Computed values

crystal; symmetry; theory; result
Ca4YPt5; P4/mmm; r²SCAN; bulk modulus 82 GPa
CsCe2S4; Pnma; r2SCAN+rVV10; "field gradient Vzz (Cs) -6.09 ×10²¹ V/m²; field gradient's asymmetry (Cs) 0.91; quadrupole coupling size (Cs) 0.505 MHz; highest NQR line (Cs) 0.099 MHz"